First-principles data

α-strontium metasilicate (space group C2/c), boron substitutional on silicon (site 1 of 2), substitution level 1/6 | DFT (LDA) | net spin moment of the cell: 0.999 μB | largest spin moment on one atom: 0.368 μB
TiGeSe6 (space group P-1), Y substituting for Ti, 1 in 4 | r²SCAN+D3(BJ) | net spin moment of the cell: 0.995 μB | largest spin moment on one atom: 0.158 μB
orthorhombic perovskite strontium zirconium oxide (space group Pnma), tantalum substitutional on zirconium, substitution level 1/8 | DFT-r2SCAN (remark: doubtful) | net spin moment of the cell: 0.260 μB | largest spin moment on one atom: 0.052 μB
CuIn4MnSe8 (space group R3m), neutral In interstitial, 28-atom cell | DFT-HSE06 | net spin moment of the cell: 9.527 μB | largest spin moment on one atom: 4.473 μB
ullmannite-type IrSbSe (space group P213), Fe substituting for Ir, 1 in 8 | r²SCAN+rVV10 | net spin moment of the cell: 1 μB | largest spin moment on one atom: 1.542 μB
SrCaU₂O₈ (space group P2/m), neutral oxygen vacancy defect (site 2 of 4), 24 atoms per supercell | DFT-PBEsol | net spin moment of the cell: 2 μB
HfMoFe₄ (space group F4̄3m), scandium substitutional on hafnium, substitution level 1/4 | DFT-HSE06 (remark: doubtful) | net spin moment of the cell: 39.51 μB
Ag₂ZnSiO₄ (space group Pc), nickel substitutional on silicon, substitution level 1/4 | DFT-r2SCAN | net spin moment of the cell: 4 μB | largest spin moment on one atom: 1.964 μB
AgAlSiO₄ (space group I4̄), boron substitutional on silicon, substitution level 1/5 | DFT-PBEsol | net spin moment of the cell: 1 μB | largest spin moment on one atom: 0.134 μB
θ-aluminium oxide, neutral aluminum vacancy defect (4-fold site), 30 atoms per supercell | AM05 | net spin moment of the cell: 3 μB | largest spin moment on one atom: 0.639 μB
Ba₅Ta₄O₁₅ (space group P3̄m1), hydrogen substitutional on oxygen (site 3 of 3), substitution level 1/15 | DFT (LDA) (remark: doubtful) | net spin moment of the cell: 0.001 μB | largest spin moment on one atom: 0.000 μB
TlHgInCl₆ (space group P312), neutral hydrogen interstitial defect, 27 atoms per supercell | DFT-r2SCAN | net spin moment of the cell: 1 μB | largest spin moment on one atom: 0.420 μB